DFT results

We ran PET-MAD-S 1.6 (machine-learned potential) on SnIn$_2$CdO$_6$ (#148) and found that its K$_0$ is 142 GPa.
We ran SevenNet-l3i5 (machine-learned potential) on Al$_2$CoLaLi (#123) and found that its K$_0$ is 66 GPa.
When Cd$_3$ZnMg$_2$Se$_4$Te$_2$ (#1) is calculated with PET-OMAD-S (machine-learned potential), the K$_0$ is 46 GPa.
When Mn$_2$VNb (#225) is calculated with DFT (LDA), the K$_0$ is 264 GPa.
We ran PET-OMAD-S (machine-learned potential) on Ag2Ga3Al3 (R32) and found that its K$_0$ is 72 GPa.
We ran SevenNet-l3i5 (machine-learned potential) on HfSnK$_2$Te$_4$ (#10) and found that its K$_0$ is 20 GPa.
When AuPdPt$_2$Sr$_8$ (#2) is calculated with MACE-MPA-0 (machine-learned potential), the K$_0$ is 16 GPa.
When Bi$_2$SO$_6$ (#15) is calculated with DFT (PBEsol), the K$_0$ is 107 GPa.
We ran DFT (PBEsol) on Cd$_2$BeSTe$_2$ (#186) and found that its K$_0$ is 51 GPa.
We ran PET-OMat-S (machine-learned potential) on Al3P2As (C222) and found that its K$_0$ is 77 GPa.
When Al$_4$GaSb$_5$ (#160) is calculated with DFT (PBEsol), the K$_0$ is 53 GPa.
We ran PET-OMat-S (machine-learned potential) on TaRuAs (F-43m) and found that its K$_0$ is 179 GPa.
When chalcopyrite zinc silicon nitride is calculated with DFT (PBEsol), the K$_0$ is 212 GPa.
We ran PET-OMat-S (machine-learned potential) on Li2TlBiBr6 (R-3) and found that its K$_0$ is 13 GPa.
When CdZnMg$_4$S$_6$ (#12) is calculated with hybrid DFT (HSE06), the K$_0$ is 82 GPa.
When NiIr2 (P-3m1) is calculated with DFT (r2SCAN), the K$_0$ is 324 GPa.
When titanium orthosilicate (#30) is calculated with rigid-ion Morse (force field) (remark: doubtful: it relaxed to a cell whose proportions differ from the given one's by over 8%), the K$_0$ is 174 GPa.
When PdZrGe (#186) is calculated with DFT (PBEsol), the K$_0$ is 150 GPa.
When PtFe$_7$ (#229) is calculated with EAM (force field), the K$_0$ is 206 GPa.
We ran SevenNet-l3i5+D3(BJ) (machine-learned potential) on AuRb$_4$I$_2$Cl (#10) and found that its K$_0$ is 13 GPa.
When MnBaAs (#129) is calculated with hybrid DFT (HSE06) (remark: doubtful: it relaxed to a cell whose proportions differ from the given one's by over 8%), the K$_0$ is 25 GPa.
We ran DFT (PBEsol) on Sr$_6$Se$_3$TeS$_2$ (#12) and found that its K$_0$ is 45 GPa.
When Ru$_3$HfTaTi (#156) is calculated with PET-MAD-S 1.6 (machine-learned potential), the K$_0$ is 163 GPa.
When Pb$_2$TlKBr$_6$ (#146) is calculated with DFT (PBEsol), the K$_0$ is 20 GPa.
When ScTaO4 (P21/c) is calculated with SevenNet-0+D3(BJ) (machine-learned potential), the K$_0$ is 197 GPa.
When Al$_4$IrNi$_2$Co (#47) is calculated with hybrid DFT (HSE06), the K$_0$ is 195 GPa.
When VTiB$_4$ (#71) is calculated with DFT (PBEsol), the K$_0$ is 282 GPa.
We ran DFT (PBEsol) on Ga$_2$CuAgTeS$_3$ (#8) and found that its K$_0$ is 69 GPa.
When ZrPdGeSi (Pmn21) is calculated with PET-MAD-S 1.6 (machine-learned potential), the K$_0$ is 131 GPa.
When Sc$_2$Cu$_2$S$_3$Te (#5) is calculated with PET-OMat-S (machine-learned potential), the K$_0$ is 69 GPa.
When AlLiRb$_2$H$_6$ (#164) is calculated with DFT (PBEsol), the K$_0$ is 20 GPa.
When Cd3Zn2Se2Te3 (R3m) is calculated with PET-OMAD-S (machine-learned potential), the K$_0$ is 47 GPa.